1. orthorhombic Ge₂C₃ [Imm2], on the lattice of Si2C3: r²SCAN+rVV10 density of states within about 0.2 eV of the Fermi level 0.161 states/eV per atom